Calculated properties

With PET-MAD-S 1.6 (machine-learned potential), we obtain for Hg5S2Se2Te (Imm2, #44) a minimum optical phonon frequency ω_min at the Γ point (imaginary modes negative) of 17.09 cm^-1.
With DFT (PBEsol), we obtain for AlBN2 (R3m, #160) a calculated band gap of 2.78 eV.
With DFT (r2SCAN), we obtain for KTaF6 (R-3m, #166) an average electron effective mass of 6.20 mₑ.
Calculations on Fr2KSbH2F4 (I4/mmm, #139) with hybrid DFT (HSE06) yield a heat of formation of -1.69 eV atom⁻¹.
Calculations on hexagonal Sc3In with PET-OMAD-S (machine-learned potential) yield a heat of formation of -0.33 eV atom⁻¹.
Calculations on Zr2Ni2Sn (Cmmm, #65) (-0.75% (010) biaxial strain) with r2SCAN+SOC yield a density of states within about 0.2 eV of the Fermi energy of 0.561 states/eV per atom, an E_strain of 1.492 meV atom⁻¹ and an average in-plane stress (tensile positive) of -1.824 GPa.
Calculations on Ti2CrMo3 (R-3m, #166) with MACE-MPA-0 (machine-learned potential) yield a heat of formation of 0.02 eV atom⁻¹.
With hybrid DFT (HSE06), we obtain for TiCuAl4 (Amm2, #38) (remark: doubtful: it includes the strain energy of another functional's geometry) a heat of formation of -0.29 eV atom⁻¹.
Calculations on Sr2LaFeRu2O9 (P-3m1, #164) with DFT (PBEsol) yield an aggregate compressional wave velocity V_P of 6.660 km/s, a transverse sound velocity v_t of the polycrystalline aggregate of 3.532 km/s and a Debye temperature Θ_D from the average sound velocity of 513.8 K.
Calculations on BaCa2Zn2 (Cmmm, #65) with DFT (r2SCAN) (remark: without LO-TO splitting) yield a highest phonon wavenumber at q = 0 (without LO–TO splitting) of 172 cm^-1.
With SG4, we obtain for Pd2Cd3 (P-3m1, #164) a c33 of 190.4 GPa, a c44 of 18.26 GPa, a Hill-averaged Poisson ratio of 0.386, an aggregate compressional wave velocity V_P of 3.768 km/s, a transverse sound velocity v_t of the polycrystalline aggregate of 1.623 km/s and a Debye temperature Θ_D from the average sound velocity of 203.7 K.
Calculations on Li2ScTlS2Se2 (P1) (-2.25% uniaxial strain along [010], other dimensions held) with DFT (PBEsol) (remark: without LO-TO splitting) yield a highest phonon wavenumber at q = 0 (without LO–TO splitting) of 387 cm^-1.
With HSE12s, we obtain for HfAg (P2_1/m, #11) (remark: without LO-TO splitting) a highest phonon wavenumber at q = 0 (without LO–TO splitting) of 181 cm^-1.
Calculations on In2Ga2S3Se (P3m1, #156) (at 3 GPa) with rVV10 yield a mean atomic volume of 23.8 Å3/atom.
With DFT (PBEsol), we obtain for CSiGe2 (Pmm2, #25) a heat of formation of 0.38 eV atom⁻¹.
With hybrid DFT (HSE06), we obtain for CsRbPb2Br6 (Pmn2_1, #31) (remark: doubtful: it includes the strain energy of another functional's geometry) a mixing energy relative to CsPbBr3 and RbPbBr3 in the Pnma structure of 0.177 meV atom⁻¹.
With WC, we obtain for L12 TiPt3 (+2% [111] uniaxial strain) a density of states within about 0.2 eV of the Fermi energy of 0.450 states/eV per atom and an avg. Fermi velocity v_F of 2.456 10⁵ m/s.
Calculations on Ir2SnPb3 (Pn-3m, #224) (strained +1.5% in shear between [001] and [110]) with DFT (r2SCAN) yield an E_strain of 0.116 meV atom⁻¹ and a shear stress of 0.213 GPa.
Calculations on Sc3AlO6 (R-3, #148) with DFT (PBEsol) yield a B_0 of 189 GPa.
With DFT (PBEsol), we obtain for orthorhombic CsPbBr3 (-0.8% [001] uniaxial strain) a minimum optical phonon frequency ω_min at the Γ point (imaginary modes negative) of 18.98 cm^-1, a ⟨ε_∞⟩ of 4.102 and an isotropically averaged refractive index n(λ → ∞) of 2.025.
Calculations on BaLaAuS3 (Cmcm, #63) with hybrid DFT (HSE06) yield a heat of formation of -1.82 eV atom⁻¹.
With PET-OMAD-S+D3(BJ) (machine-learned potential), we obtain for Li2Ga2SeSTe2 (P1) a heat of formation of -0.75 eV atom⁻¹.
Calculations on Ca2HgF6 (Immm, #71) with DD-RSH-CAM yield a calculated direct gap E_g,dir of 8.662 eV.
Calculations on Hf2N2Se (Immm, #71) with DFT (r2SCAN) (remark: without LO-TO splitting) yield a highest phonon wavenumber at q = 0 (without LO–TO splitting) of 677 cm^-1.